First-principles data

[r²SCAN on r²SCAN+rVV10 geometries] a-LaAlO₃, one Ne atom, at one cell's bottleneck, in a ring of 1 Al, 3 La and 4 O atoms, centred 1.68 Å from the nearest atom of the undisturbed glass, closest contact Ne to O 2.40 Å (remark: not checked against measurements; a learned potential made the glass; bonds of the glass change; a structure isn't fully relaxed; a lower site may be missing): diffusion barrier (highest point on the lowest-barrier path through the glass, relative to the lowest-energy site) = 1.25 eV
[r²SCAN+rVV10] a-Nb₂O₅, one triplet O2 molecule (remark: not checked against measurements; a learned potential made the glass; the search can miss sites where the gas takes an electron or reacts; in some cells what the saddle joins is unconfirmed, or the top is approximate, as no saddle converged, or a lower path may be missing, or counted from a lower form of the glass): median E_a for diffusion (highest transition state on the easiest route through the glass vs. the most stable site, n = 5 cells) = 1.75 eV, diffusion activation barrier E_D with zero-point vibrational energy (deepest well to the highest point on the easiest path through the amorphous matrix, median for 5 cells) = 1.78 eV
[r²SCAN on r²SCAN+rVV10 geometries] amorphous La2Si2O7, one Ne atom, at one cell's bottleneck, centred 1.87 Å from the nearest atom of the undisturbed glass, closest contact Ne to O 2.37 Å (remark: not checked against measurements; a learned potential made the glass; bonds of the glass change; the gas only turns or shifts at the saddle; counted from a lower form of the glass; a structure isn't fully relaxed; the top is approximate, as no saddle converged): diffusion barrier (highest point on the lowest-barrier path through the glass, relative to the lowest-energy site) = 1.39 eV
[rev-vdW-DF2 on r²SCAN+rVV10 geometries] non-crystalline SiCN hydrogenated to 21 at.% H (cell formula Si₄₆N₃₂C₂₆H₂₈), one Kr atom, at one cell's bottleneck, in a ring of 10 Si, 7 C and 3 N atoms, centred 1.73 Å from the nearest atom of the undisturbed glass, closest contact Kr to H 2.34 Å (remark: not checked against measurements; the glass is a bond-switching model; counted from a lower form of the glass): diffusion barrier (highest point on the lowest-barrier path through the glass, relative to the lowest-energy site) = 1.42 eV